Compound, Space group, System, Method, Remark, Result
CdF2 (111), -, "ligand transfer F* + TiCl4 → Cl* + TiFCl3, which hands Cl to a top Cd atom (originally bonded to 7 F), 1.50 nm² cell", transition-state theory on r2SCAN+rVV10, this method missed its lab check on barriers; a higher saddle may lie on the way; the products lie above the transition state, log10(k/s⁻¹) from the adsorbed state at 150 °C 6.5; log10(k/s⁻¹) from the adsorbed state at 250 °C 7.8; log10(k/s⁻¹) from the adsorbed state at 350 °C 8.7
interstitial O in amorphous Ga-Zn oxide (Ga:Zn = 1:1), -, mean over sites, DD-PBE0, a learned potential made the glass; not checked against measurements; a lower hop is often missed, "lowest single-hop barrier (charge -2, the spare oxide ion moves on) 0.88 eV"
"tetragonal (P42/nmc) Hf0.5Zr0.5O2 co-doped with Ga on 3.12% and Sc on 3.12% of the cation sites, with compensating vacancies on 1.56% of the O sites", -, "stress-free, one quasi-random Hf15Zr15GaScO63 cell", r2SCAN+rVV10, "the tetragonal cell is distorted, and is tetragonal only on average", Born effective charge Z* of Ga (average) 3.27 e; Born effective charge Z* of Hf (average) 5.23 e; Born effective charge Z* of Zr (average) 5.37 e; Born effective charge Z* of Sc (average) 3.93 e; Born effective charge Z* of O (average) -2.64 e
zincblende AlAs, F-43m, "Ge_Al, net spin 0 μB at charge +1 and 1 μB at charge 0", HISS, "such barriers missed their lab check, and real ones can be far lower", "classical barrier for electron capture at charge state +1 (configuration-coordinate diagram) 0.00 eV; Eb (Marcus), electron capture, q = +1 0.00 eV"
O vacancy with added N near the amorphous SiO2/amorphous InGaZnO4 interface, -, 1.2 Å into the amorphous InGaZnO4 from interface 2, HSE06 hybrid DFT, one site in one model, "total spin magnetization in charge state +5 0.00 Bohr magnetons; distance from the N atom to its nearest bonded neighbor, O, in the +5 charge state 1.190 Å; IAO partial charge on N (charge state +5) 0.35 e"
RuH(PF3)(ads) → RuH(ads) + PF3(ads) on mixed-terminated (Al/Ru) RuAl(110), -, -, optB88-vdW//rev-vdW-DF2, the same calculation in rev-vdW-DF2 missed its lab check; a ligand is bound by another atom than usual; the saddle has no imaginary mode on a rigid slab, Ea from the adsorbed reactant 0.12 eV
amorphous indium gallium zinc oxide with an atomic ratio of In:Ga:Zn = 1:2:1, -, "O atom (bonded to 2 Ga and 1 Zn; 3.78 Å from the defect) at interstitial H (charge -1; as a hydroxyl; nearest metals Zn at 2.3 Å, Ga at 2.6 Å, In at 2.7 Å, In at 2.7 Å and In at 2.8 Å)", r2SCAN meta-GGA, "such values missed their lab check; a learned potential made the glass; metals trap two of the electrons, and in HSE06 such forms are almost never as stable as charge +1; includes a lasting rearrangement of the glass", ¹⁷O C_Q 6.13 MHz; quadrupolar asymmetry 0.51
amorphous Ga-Zn oxide (Ga:Zn = 1:2), -, "O atom (bonded to 1 Ga and 3 Zn; 3.28 Å from the defect) at interstitial H (charge +1; as a hydroxyl; nearest metals Ga at 2.3 Å, Zn at 2.4 Å, Ga at 2.4 Å, Ga at 2.6 Å and Zn at 2.7 Å)", r2SCAN meta-GGA, such values missed their lab check; a learned potential made the glass, ¹⁷O C_Q 3.23 MHz; quadrupolar asymmetry 0.60